Computed values

| Crystal | Symmetry | Case | Theory | Result |
|---|---|---|---|---|
| wurtzite BeO | P6_3mc | B_Be–V_O pair, charge +1, atom: Be with 3 O at 1.61 to 1.63 Å, 1.7 Å from the defect | r2SCAN | Bader charge of Be (ground state) 1.68 e; change in the Bader charge of Be (from the perfect crystal) -0.04 e |
| wurtzite GaN | P6_3mc | Mn_Ga–Be_i pair, charge +1, Cs symmetry, local vibrational mode: the highest of 7 | r2SCAN | share of the mode's kinetic energy (on the defect's Be) 0.67; share of the mode's kinetic energy (on an N 1.66 Å from the defect's Be, the higher in share of 2 such) 0.12; share of the mode's kinetic energy (on an N 1.66 Å from the defect's Be, the lower in share of 2 such) 0.12; angle of the motion from the c axis (for the defect's Be) 90 degrees |